| compound | space group | system | method | remark | result |
|---|---|---|---|---|---|
| zinc blende Al0.75Sc0.25N doped with Zr on 6.25% of cation sites, charge-compensated by cation vacancies on 2.08% of cation sites | - | cell and ions relaxed to zero stress, single Al32Sc12Zr3N48 SQS cell | HSE06 on r2SCAN+rVV10 geometries | not checked against measurements | energy relative to the wurtzite phase 141.0 meV per formula unit |
| IGZO | P2/m | complex formed by substitutional Al on the Zn site and a missing In atom (AlZn–VIn), Ga and Zn ordered in rows, charge -1, spin 1/2, on the In site with 6 O at a mean 2.19 Å, about Cs symmetry, nucleus: In with 6 O at 2.10 to 2.28 Å, 2.22 Å from the atom with the most spin, mean of 2 alike | r2SCAN on HSE06 geometries | the isotropic part lacks core polarization | isotropic ¹¹⁵In hyperfine coupling a -80.6 MHz; axial ¹¹⁵In hyperfine coupling b (A∥ = a + 2b) -2.43 MHz |
| Sn + Tl system (two neutral atoms in free space) | - | lowest potential curve found, separated-atom asymptote set to zero | scalar-relativistic Hartree-Fock | not checked against measurements; lacks spin-orbit coupling, which matters here | interaction energy (2 Å apart) 5.457 eV; interaction energy (2.2 Å apart) 1.798 eV; interaction energy (2.4 Å apart) 0.032 eV; interaction energy (2.6 Å apart) -0.794 eV |
| bond-breaking step that turns adsorbed CH3N(CH3)CH2C(CH3)O into adsorbed CH3CCH2N(CH3)CH3 plus oxygen adatom on Al/Ni-terminated NiAl(110) | - | - | optB88-vdW//rev-vdW-DF2 | the same calculation in rev-vdW-DF2 missed its lab check | activation barrier from the adsorbed reactant 0.53 eV; energy of the transition state relative to the gas-phase reactant -1.17 eV |
| gas-phase reaction MoO2Br2 + Si(OOH)(OSiH3)3 → MoO(OOSi(OSiH3)3)(OH)Br2 | - | second reactant: a molecular model of a hydroperoxide; surface modeled: silica | transition-state theory with Eckart tunneling on ωB97M-V//ωB97X-D3(BJ) | not checked against measurements; another of the model's groups binds in the highest saddle, which may lie too low | log10 of the rate constant in cm³ molecule⁻¹ s⁻¹ (100 °C, high-pressure limit) -25.7; log10 of the rate constant in cm³ molecule⁻¹ s⁻¹ (200 °C, high-pressure limit) -24.0; log10 of the rate constant in cm³ molecule⁻¹ s⁻¹ (300 °C, high-pressure limit) -22.9; log10 of the rate constant in cm³ molecule⁻¹ s⁻¹ (400 °C, high-pressure limit) -22.0 |
| electron-impact fragmentation of AlF(NH2)2 gas into the positive ion AlF(NH2)⁺ and the negative ion NH2⁻ | - | - | CCSD(T)//ωB97X-D3(BJ) | not checked against measurements | thermochemical threshold energy at 0 K 11.48 eV |
| Rh | Fm-3m | W migration by the vacancy mechanism, on Rh's site, paired with a vacancy of Rh | r2SCAN | not checked against measurements | migration barrier (in all three dimensions) 2.27 eV; top of the highest hop in which the guest moves (above the lowest guest-vacancy pair) 2.27 eV; solute-vacancy binding energy (positive if they attract) -0.06 eV |
| hydroxylated (-111) surface of monoclinic HfO2 with 2.3 terminal and 2.3 bridging OH groups per nm² | - | surface Hf atom (bonded to 6 O, and to Br of the adsorbate; 1.5 Å below the adsorbate-free surface's top heavy atom) beside the adsorbed product of the step O-HfBr3* + H2O → O-HfBr2(OH)* + HBr (earlier: HfBr4 binds at O-H and loses Br as HBr), θ = 0.76 nm⁻² | PBEsol ΔSCF on r2SCAN+rVV10 geometries | its lab check passed, but had no case like this; its calibration, in a metal, may not carry over; the product may have lower forms; less sure for a transition metal in a compound | core-level Hf 4f7/2 binding energy (from the vacuum level of the adsorbate-free surface, calibrated to one measured line) 21.44 eV |
| interstitial O in amorphous In-Ga-O with an In/Ga atomic ratio of 1/2 | - | site relaxing to an O–O peroxide dimer in the 0 charge state, with neighbors Ga at 1.95 Å and In at 2.25 Å on one end, Ga at 1.97 Å and In at 2.30 Å on the other | HSE06 | a learned potential made the glass; not checked against measurements, and a related check on crystals missed; the RPA puts such levels lower in energy; one site in one model; includes a lasting rearrangement of the glass | transition level below conduction band (0/-2) 1.21 eV |
| an isolated pair of neutral Pt and Au atoms | - | lowest electronic state found, relative to the separate atoms | scalar-relativistic ωB97M-V | not checked against measurements; lacks spin-orbit coupling, which matters here | interaction energy (1.2 Å apart) 139.4 eV; interaction energy (1.3 Å apart) 89.85 eV; interaction energy (1.4 Å apart) 57.44 eV; interaction energy (1.5 Å apart) 36.34 eV; interaction energy (1.6 Å apart) 22.58 eV; interaction energy (1.8 Å apart) 7.574 eV |
| gas-phase reaction [YPh3]2 → 2 YPh3 | - | - | a collision-limit estimate on ωB97M-V//PBE0-D3(BJ) | not checked against measurements | log10 of an upper bound on the high-pressure rate constant in s⁻¹ (200 °C) -13.0; log10 of an upper bound on the high-pressure rate constant in s⁻¹ (300 °C) -6.9; log10 of an upper bound on the high-pressure rate constant in s⁻¹ (400 °C) -2.7 |
| a-InZnO (In:Zn = 1:1) | - | O atom (neighbours Zn at 2.05 Å (which has 5 O), In at 2.11 Å (4 O), In at 2.28 Å (6 O), In at 2.32 Å (4 O); 2.62 Å from the defect) at an O vacancy holding two H (charge 0; as two H on metals; the missing O was bonded to 4 In; nearest metals In at 2.1 Å, In at 2.2 Å, In at 2.2 Å, In at 2.3 Å and Zn at 3.5 Å) | HSE06 ΔSCF on r2SCAN geometries | not checked against measurements; a learned potential made the glass | core-level O 1s binding-energy shift (relative to its element's mean in the defect-free film) 0.04 eV |